Within r2SCAN+rVV10, amorphous hafnium aluminum silicon oxide (Hf<sub>0.37</sub>Al<sub>0.33</sub>Si<sub>0.3</sub>O<sub>1.835</sub>) (remark: a learned potential made the glass) is found to have a mass density (ρ) of 5.262 g/cm3, a modulus of elasticity of 103 GPa, a mean number of nearest neighbours around a cation of 4.93, an average bond distance of 1.896 Å and a ΔE<sub>form</sub> of -3.29 eV/atom.

Within r2SCAN with HSE06's shift, amorphous Se-As-Sb (40 at.% As and 11 at.% Sb, balance Se) (remark: a learned potential made the glass; this method failed a lab check: Tauc gap, between like materials) is found to have a calculated optical gap E<sub>opt</sub> from Tauc extrapolation of 1.27 eV.

amorphous Ge-Se-Si (40 at.% Se and 15 at.% Si, balance Ge) was studied in r2SCAN+rVV10 (remark: a learned potential made the glass), where its mass density (ρ) equals 4.455 g/cm3, its modulus of elasticity equals 43.6 GPa, its ⟨CN⟩ equals 3.19, its average bond distance equals 2.428 Å and its ΔE<sub>form</sub> equals -0.0860 eV/atom.

amorphous Zr80Hf12Ta8 oxide was studied in r2SCAN meta-GGA (remark: a learned potential made the glass), where its static relative permittivity ε<sub>r</sub> equals 23.3.

amorphous silicon zinc titanium oxide (Si<sub>0.5</sub>Zn<sub>0.39</sub>Ti<sub>0.11</sub>O<sub>1.61</sub>) was studied in r2SCAN meta-GGA (remark: a learned potential made the glass), where its static relative permittivity ε<sub>r</sub> equals 7.37.

amorphous Se-In-Sb (16 at.% In and 11 at.% Sb, balance Se) was studied in r2SCAN+rVV10 (remark: a learned potential made the glass), where its mass density (ρ) equals 5.095 g/cm3, its modulus of elasticity equals 21.9 GPa, its average bond distance equals 2.610 Å and its ΔE<sub>form</sub> equals -0.235 eV/atom.

Within HSE06 hybrid DFT, amorphous Si<sub>24.9</sub>Y<sub>13.4</sub>O<sub>45</sub>N<sub>16.6</sub> (remark: a learned potential made the glass) is found to have a calculated band gap including tail states of 4.43 eV.

amorphous Hf55Sc45 oxide was studied in r2SCAN meta-GGA (remark: a learned potential made the glass), where its static relative permittivity ε<sub>r</sub> equals 19.4.

amorphous La54Al46 oxide was studied in r2SCAN with HSE06's shift (remark: a learned potential made the glass), where its calculated optical gap E<sub>opt</sub> from Tauc extrapolation equals 5.62 eV and its refractive index n at λ = 633 nm equals 1.897.

amorphous Al40Nb38Hf22 oxide was studied in r2SCAN+rVV10 (remark: a learned potential made the glass), where its mass density (ρ) equals 5.209 g/cm3, its modulus of elasticity equals 119 GPa, its mean number of nearest neighbours around a cation equals 5.41, its average bond distance equals 1.952 Å and its ΔE<sub>form</sub> equals -3.16 eV/atom.

amorphous Ti29Nb26Ga23Pb22 oxide was studied in r2SCAN meta-GGA (remark: a learned potential made the glass), where its static relative permittivity ε<sub>r</sub> equals 21.6.

amorphous Se-Ge-Sb (34 at.% Ge and 20 at.% Sb, balance Se) was studied in r2SCAN with HSE06's shift (remark: a learned potential made the glass; this method failed a lab check: Tauc gap, between like materials), where its calculated optical gap E<sub>opt</sub> from Tauc extrapolation equals 0.776 eV.